Calculated properties

| crystal | system | method | remark | result |
|---|---|---|---|---|
| gaseous InMe(OiPr) | name: isopropoxo(methyl)indium | binary-encounter-Bethe (BEB) theory on G0W0 levels//ωB97X-D3(BJ) | this method missed its lab check | maximum of the total ionization cross section σ_ion(E) for electron collisions 18.9 Å² |
| gaseous Al(OAc)3 | name: tris(acetato)aluminium | binary-encounter-Bethe (BEB) theory on G0W0 levels//ωB97X-D3(BJ) | this method missed its lab check | maximum of the total ionization cross section σ_ion(E) for electron collisions 25.3 Å² |
| gaseous YCp | name: (cyclopentadienyl)yttrium | binary-encounter-Bethe (BEB) theory on G0W0 levels//ωB97X-D3(BJ) | not checked against measurements; a ground state's spin is unsure | maximum of the total ionization cross section σ_ion(E) for electron collisions 18.6 Å²; peak position of the electron-impact ionization cross section 60 eV |
| gaseous Ti(NMe2)(OH)3 | name: (dimethylamido)trihydroxotitanium | binary-encounter-Bethe (BEB) theory on G0W0 levels//ωB97X-D3(BJ) | not checked against measurements | maximum of the total ionization cross section σ_ion(E) for electron collisions 18.7 Å²; peak position of the electron-impact ionization cross section 82 eV |